{"compound": "Pb2RuTaO6", "space_group": "P4/mmm", "system": "under 5 GPa pressure", "method": "TM", "magnetic moment per atom [μB/atom]": 0.10}